DFT results

With r2SCAN meta-GGA, we obtain for SrZnAs2O7 (011) (space group P2_1/c) a surface energy per unit area of 0.74 J/m².
With r2SCAN meta-GGA, we obtain for Lu3Si4 (001) (space group Immm) a surface energy per unit area of 1.32 J/m².
With r2SCAN meta-GGA, we obtain for ZrRh3B (110) (space group Pm-3m) a surface energy per unit area of 2.30 J/m².
Calculations on Zr2RuGa3 (11-20) (space group P6_3/mmc) with r2SCAN meta-GGA yield a surface energy per unit area of 1.70 J/m².
Calculations on DyTaN2 (010) (space group Pnma) with r2SCAN meta-GGA yield a surface energy per unit area of 2.18 J/m².
With r2SCAN meta-GGA, we obtain for Cu6InO8 (111) (space group Fm-3m) a surface energy per unit area of 0.83 J/m².
Calculations on the (10-1) surface of SrCa5O6 (space group C2/m) with DFT-LDA yield a surface energy per unit area of 0.80 J/m².
With r2SCAN meta-GGA, we obtain for Lu12Y11MoO26(O2)11 (10-1) (space group Cm) (remark: may be polar) a surface energy per unit area of 1.06 J/m².
With r2SCAN meta-GGA, we obtain for V2Cu3Sb4 (21-30) (space group P6_3/mmc) a surface energy per unit area of 0.90 J/m².
Calculations on monoclinic LiYO2 (121) with r2SCAN meta-GGA yield a surface energy per unit area of 0.99 J/m².
With r2SCAN meta-GGA, we obtain for BaGa2B2O7 (100) (space group Cmcm) a surface energy per unit area of 1.06 J/m².
Calculations on Mn5Ga6 (20-1) (space group C2/m) with r2SCAN meta-GGA yield a surface energy per unit area of 1.20 J/m².
Calculations on Ti4GeC3 MAX phase (10-11) with r2SCAN meta-GGA yield a surface energy per unit area of 2.26 J/m².
With r2SCAN meta-GGA, we obtain for hexagonal Mn3Ga (30-31) a surface energy per unit area of 1.46 J/m².
With RPBE, we obtain for the (100) surface of Pd3Ge (space group I4/mcm) a surface energy per unit area of 1.08 J/m².
Calculations on RbHoP2O7 (111) (space group P2_1/c) with r2SCAN+rVV10 yield a surface energy per unit area of 0.78 J/m².
With r2SCAN+U, we obtain for the (110) surface of ZnMnSnO4 (space group P4122) (remark: may be polar) a surface energy per unit area of 1.51 J/m².
Calculations on YIn3S6 (10-1) (space group P2_1/m) with r2SCAN+rVV10 yield a surface energy per unit area of 0.37 J/m².
Calculations on the (010) surface of CsLaZnTe3 (space group Cmcm) with r2SCAN+rVV10 yield a surface energy per unit area of 0.28 J/m².
With r2SCAN meta-GGA, we obtain for TaBe12 (001) (space group I4/mmm) a surface energy per unit area of 2.56 J/m².
With r2SCAN meta-GGA, we obtain for the (010) surface of HfZrO (space group P21/c) a surface energy per unit area of 1.92 J/m².
With r2SCAN+rVV10, we obtain for Zr2Al3 (151) (space group Fdd2) a surface energy per unit area of 2.00 J/m².
As measured, WC (P-6m2) has a mean surface energy of 2.8 J/m². With r2SCAN meta-GGA, we obtain for delta-tungsten carbide (20-21) a surface energy per unit area of 3.93 J/m².
Calculations on Sc2AlB6 (0001) (space group P6/mmm) with r2SCAN meta-GGA yield a surface energy per unit area of 1.76 J/m².